Sc₅Pd₄Al [P4/mmm, tetragonal] was studied in r2SCAN meta-GGA, where its DOS near EF (about ±0.2 eV) equals 0.577 states/eV per atom.
Within DFT (PBEsol), the (001) facet of Mn₅Fe₂ [C2/c, monoclinic] (film 9.4 angstroms in thickness) (remark: doubtful) is found to have a DOS near EF (about ±0.2 eV) of 1.267 states/eV per atom, a spin polarization near EF of -2.29 % and a largest on-site spin moment of 2.866 μ_B.
Within r2SCAN meta-GGA, the (010) facet of Ti₃MoSi₄ [Cmc2₁, orthorhombic] (film 9.9 angstroms in thickness) is found to have a DOS near EF (about ±0.2 eV) of 0.679 states/eV per atom.
Within DFT (PBEsol), CaZn [Pm-3m] is found to have a DOS near EF (about ±0.2 eV) of 0.662 states/eV per atom and an average Fermi velocity of 6.184 10⁵ m/s.